Calculated properties

B_Si at the a-Co0.50Si0.50/Si contact (plane 4, site 1, 4 Si neighbours, sample 3); r2SCAN (our DFT code, on VASP's structure, k points: 6); impurity segregation energy from the bulk -0.257 eV; change in electron Schottky barrier height 0.679 eV
Σ27(115) grain boundary in Rh with O at interstitial site 1 and substitutional Cl at the loose site; PET-MAD (a learned potential, grain ang: 18, relaxed ang: 12); per-defect segregation energy -1.77 eV; grain-boundary energy γGB -1.76 J m-2; excess volume Vex 1.53 angstrom
(11-21) grain boundary in Ru with vacancies at both the loose site and the tight site in a 2-fold supercell; PET-MAD (a learned potential); per-defect segregation energy -0.265 eV; grain-boundary energy γGB 2.20 J m-2; excess volume Vex 0.439 angstrom
a-Ti0.50(Si,Ge)0.50/Si0.5Ge0.5 interface model 22 with C_Ge in plane 4 (site 3, first shell of 2 Ge and 2 Si); PET-MAD (a learned potential, unrelaxed); impurity segregation energy from the bulk 0.159 eV
sample 13 of Si0.5Ge0.5 contacted by amorphous Ti0.50(Si,Ge)0.50 with the Si atom at site 2 of plane 3 (adjacent to 1 Ge and 3 Si) replaced by Se; DFT-r2SCAN; extra volume due to the impurity atom 8.68 Å³; energy remaining after the dopant is removed 0.00095 eV; size of the volume change retained after the dopant is taken out 0.096 Å³
oxygen on a monolayer of Rh on Rh on Ru(0001); r2SCAN (VASP); adsorption energy of atomic oxygen at 1/4 monolayer coverage -2.32 eV; E_ads(O) from 1/4 to 1/2 ML -1.81 eV; E_ads(O) from 1/2 to 1 ML -0.796 eV; adsorbate-induced work function change at 1/4 ML 0.35 eV; perpendicular O vibrational frequency at 1/4 ML 503 1/cm
O hopping along Si⁴⁺-SiH2(for O)-Si⁴⁺ in amorphous SiO2, model C (across 20: Si-O-Si 131°); PET-MAD (a learned potential); E_form vs. the atom in crystalline Si -4.18 eV; total-energy change for the migration step 1.93 eV
atomic oxygen on the Al monolayer supported on Hf(0001) at a strain of -2.5%; PET-MAD (a learned potential); adsorption energy of atomic oxygen at 1/4 monolayer coverage -5.62 eV; E_ads(O) from 1/4 to 1/2 ML -5.80 eV; E_ads(O) from 1/2 to 1 ML -6.18 eV; perpendicular O vibrational frequency at 1/4 ML 251 1/cm
insertion reaction of B(NH2) with the H3C–SiH3 σ bond; ωB97M-V (PySCF); ΔE‡_ins 66.37 kJ/mol; E(products) − E(reactants) -268.30 kJ/mol; singlet-triplet energy gap ΔEST of the attacker 219.33 kJ/mol
indium incorporated interstitially in an amorphous Ti0.50Si0.50 film contacting Si (site 2 of sample 4, with 1 titanium and 6 silicon neighbors); r2SCAN (VASP, relaxed, spin orbit: False); impurity segregation energy from the bulk -0.794 eV; change in electron Schottky barrier height 0.155 eV; extra volume due to the impurity atom 26.7 Å³
sample 13 of Si0.5Ge0.5 contacted by amorphous Ti0.50(Si,Ge)0.50 with the Si atom at site 2 of plane 3 (adjacent to 1 Ge and 3 Si) replaced by Ga; PET-MAD (a learned potential, unrelaxed); impurity segregation energy from the bulk -0.0155 eV
oxygen adsorbed on Pb(111); r2SCAN (our DFT code, four layers); adsorption energy of atomic oxygen at 1/4 monolayer coverage -1.44 eV; E_ads(O) from 1/4 to 1/2 ML -1.48 eV; E_ads(O) from 1/2 to 1 ML -1.56 eV; adsorbate-induced work function change at 1/4 ML 0.22 eV
atomic oxygen on the Y monolayer supported on Sc(0001) at a strain of +7%; PET-MAD (a learned potential); adsorption energy of atomic oxygen at 1/4 monolayer coverage -7.16 eV; E_ads(O) from 1/4 to 1/2 ML -7.04 eV; E_ads(O) from 1/2 to 1 ML -7.24 eV; perpendicular O vibrational frequency at 1/4 ML 377 1/cm
Sb substituting for Si on the film side of the interface between Si and amorphous Ti0.50Si0.50 (sample 10, site 1, coordinated by 1 Ti and 3 Si); HSE06 with spin–orbit coupling; impurity segregation energy from the bulk -0.733 eV; change in electron Schottky barrier height -0.139 eV
As migrating along the Si⁰–Si³⁺–O path at the Si(111)/SiO2 interface (model A, entry 68, Si–Si distance 2.34 Å, Si–O–Si angle 148°) under -7.0% strain; PET-MAD (a learned potential); E_form vs. the atom in crystalline Si 2.88 eV; total-energy change for the migration step 1.34 eV
O2 on Re(0001) at -4.5% strain, with oxygen at 3/4 ML; the mean of r2SCAN and BEEF-vdW; ΔE‡(O2 dissociation) 0.54 eV; O2 dissociative adsorption energy E_ads -5.37 eV
a-Ti0.50(Si,Ge)0.50/Si0.5Ge0.5 interface model 4 with P_Ge in plane 3 (site 4, first shell of 3 Ge and 1 Si); r2SCAN (VASP, relaxed); impurity segregation energy from the bulk -0.322 eV; change in electron Schottky barrier height -0.392 eV; extra volume due to the impurity atom -0.877 Å³
Si(001)/SiO2 interface (model A, ε = +0.7%) with Si hopping via O-Si⁴⁺-O around site 32 (θ(Si-O-Si) = 167°, 165°); PET-MAD (a learned potential); E_form vs. the atom in crystalline Si 4.58 eV; migration energy barrier 0.647 eV
B_Si at the a-Ti0.50Si0.50/Si contact (plane 3, site 1, 4 Si neighbours, sample 26); r2SCAN (our DFT code, unrelaxed); impurity segregation energy from the bulk -0.963 eV; change in electron Schottky barrier height 0.352 eV
Σ5(210) Rh grain boundary with P at interstitial sites 1 and 2; PET-MAD (a learned potential); per-defect segregation energy -1.77 eV; grain-boundary energy γGB -2.14 J m-2; excess volume Vex 1.88 angstrom
As_Si at the a-Ti0.50Si0.50/Si contact (plane 4, site 1, 4 Si neighbours, wide sample 7); r2SCAN (VASP, relaxed); impurity segregation energy from the bulk -0.554 eV; change in electron Schottky barrier height -0.379 eV; extra volume due to the impurity atom 1.46 Å³
O on W(110) exposed to 3 L O2 at 300 K; kinetic Monte Carlo on BEEF-vdW (VASP); O coverage 0.53 ML
Σ11(113) grain boundary in molybdenum with carbon occupying interstitial position 2; LDA (CP2K, unrelaxed, minimal basis); resistance-area product 0.5369 fΩ m²
O2 on a clean Au monolayer on Hf(0001); PET-MAD (a learned potential); ΔE‡(O2 dissociation) 0.00 eV; O2 dissociative adsorption energy E_ads -9.62 eV
pristine Σ9(114) Rh GB; PET-MAD (a learned potential); grain-boundary energy γGB 1.08 J m-2; excess volume Vex 0.189 angstrom
S-doped Cu Σ17(530) grain boundary (structure II, small-volume substitutional site); PET-MAD (a learned potential); per-defect segregation energy -0.944 eV; grain-boundary energy γGB 0.87 J m-2; excess volume Vex 0.750 angstrom
sample 3 of the Si0.5Ge0.5/amorphous Ti0.62(Si,Ge)0.38 junction with B in place of Si at site 1 of plane 3 (coordination shell: 4 Si); r2SCAN (VASP, relaxed); impurity segregation energy from the bulk 0.0595 eV; change in electron Schottky barrier height 0.249 eV; extra volume due to the impurity atom -9.82 Å³
oxygen adsorbed on Be(0001); HSE06 (our DFT code); adsorption energy of atomic oxygen at 1/4 monolayer coverage -3.90 eV; E_ads(O) from 1/4 to 1/2 ML -3.69 eV; E_ads(O) from 1/2 to 1 ML -1.67 eV
O-doped Σ7(0001) Ru twist boundary (interstitial position 1); PET-MAD (a learned potential); per-defect segregation energy -1.13 eV; excess volume Vex 0.214 angstrom
O on Ni(111) under +2.7% strain; r2SCAN (VASP, four layers); adsorption energy of atomic oxygen at 1/4 monolayer coverage -2.73 eV; E_ads(O) from 1/4 to 1/2 ML -1.87 eV; E_ads(O) from 1/2 to 1 ML -0.387 eV
O on Pt(111) exposed to 100 L O2 at 300 K; kinetic Monte Carlo on r2SCAN (our DFT code); O coverage 0.19 ML
a Σ3(111) grain boundary in Mo with O in hole 1 and S in hole 3 and its roomy atom taken out and O for its tight atom; PET-MAD (a learned potential); per-defect segregation energy -1.70 eV; grain-boundary energy γGB -2.07 J m-2; excess volume Vex 2.46 angstrom